Calculated properties

[r2SCAN+U] monoclinic Co2BiBP2O10 in P21/m: bandgap pressure coefficient αP = -0.5 meV/GPa, calculated derivative of the band gap with respect to ln V = 0.06 eV, calculated direct-gap volume deformation potential aV = 0.06 eV, d ln μ/d ln V of the magnetic moment μ = 0.01, K = 116 GPa
[r2SCAN] tetragonal Ir4SiP in P4/mmm: density of states at the Fermi level with spin-orbit coupling = 0.61 per eV per atom, SOC-corrected cohesive energy = 6.09 eV per atom